Computed values

formula & symmetry & system & method & remark & result \\
\hline
Ba1 H9 Re1 & P6$_{3}$/mmc, #194 & - & r2SCAN & - & size of the Re NMR quadrupolar coupling C$_{Q}$ 170 MHz; highest Re NQR frequency 50.9 MHz \\
Hf1 Ru4 Zr3 & Pmmm, #47 & - & r2SCAN & - & density of states at the Fermi level 0.22 per eV per atom \\
Ir1 La1 Rh1 & Imma, #74 & 193Ir Mössbauer resonance & r2SCAN & - & isomer shift at Ir nuclei with respect to a metallic Ir absorber 1.30 mm/s \\
1T-SiTe2 & P-3m1 & - & r2SCAN+rVV10 & - & 450 nm reflectance 37 %; 550 nm reflectance 34 %; 633 nm reflectance 38 %; 650 nm reflectance 37 % \\
AgInF4 & P21/c & - & r2SCAN & - & hole effective mass along the c axis 3.2 m₀; hole mass along the b-axis 3.8 m₀ \\
Cr1 Pd1 Rh2 & R$\bar{3}$m, #166 & - & r2SCAN & - & net magnetic moment μ 0.00 μB per atom \\
Fe3 Ti2 Zr1 & P4/mmm, #123 & - & r2SCAN & - & n(Zr 4d) per atom summed over filled states 3.2; occupied Zr 4d band centre relative to E$_{F}$ -2.19 eV; n(Ti 3d) per atom summed over filled states 2.9; occupied Ti 3d band centre relative to E$_{F}$ -1.82 eV; n(Fe 3d) per atom summed over filled states 6.9; occupied Fe 3d band centre relative to E$_{F}$ -2.01 eV \\
F3 K3 O4 Ti1 & Cmcm, #63 & - & r2SCAN & - & slope of E$_{g}$ versus pressure 26.5 meV/GPa; calculated volumetric deformation potential of the energy gap -1.04 eV; calculated dE_g^dir/d ln V -1.04 eV; K 39.3 GPa \\
La4Pd3Sb8 & P-4m2 & - & r2SCAN+rVV10 & - & reflectance dip wavelength 460 nm; dip reflectance 39 % \\
Ag1 Al1 P2 S6 & Fdd2, #43 & - & r2SCAN & - & c-axis electron effective mass 0.38 m₀; electron effective mass along [010] 2.5 m₀; electron effective mass along a 2.6 m₀ \\
Mg1 Mn1 Ni1 Rh1 & F$\bar{4}$3m, #216 & - & r2SCAN & - & volume magnetization μ$_{0M}$ 0.98 T; spin polarisation at the Fermi level -12 % \\
La6 S5 Sb1 & C2/m, #12 & - & r2SCAN+rVV10 & metallic, and in good metals electrons carry most of the heat & B/G 1.90; speed of longitudinal sound waves 4.86 km/s; transverse elastic wave velocity v$_{t}$ 2.70 km/s; Debye sound velocity v$_{D}$ 3.01 km/s; T$_{Debye}$ 299 K; lower limit of lattice thermal conductivity 0.64 W/m-K \\
F6 K1 Pu1 Rb1 & P$\bar{3}$1c, #163 & - & r2SCAN+U & - & V$_{zz}$ at the Rb nucleus 3.20 ×10²¹ V/m²; Rb quadrupolar asymmetry parameter η$_{Q}$ 0.13; size of the Rb NMR quadrupolar coupling C$_{Q}$ 10.3 MHz; highest Rb NQR frequency 5.18 MHz; V$_{zz}$ at the K nucleus 1.76 ×10²¹ V/m²; K quadrupolar asymmetry parameter η$_{Q}$ 0.32 \\
Rh3 Si1 Zn2 & Cmmm, #65 & - & r2SCAN & - & resistivity × MFP, worst axis 18.5 ×10⁻¹⁶ Ω m² \\
Au3 Ti4 V1 & P4/mmm, #123 & - & r2SCAN & - & plasma energy ħω_p 3.80 eV; Fermi velocity v$_{F}$ (rms) 3.08 ×10⁵ m/s; electrical resistivity times electron MFP 12.2 ×10⁻¹⁶ Ω m²; smallest principal plasma frequency 2.36 eV; ω$_{p}$,max 4.34 eV; ρλ along the most favorable axis 9.63 ×10⁻¹⁶ Ω m² \\
Al2 Hf3 Zr3 & R32, #155 & - & r2SCAN & - & K 106 GPa \\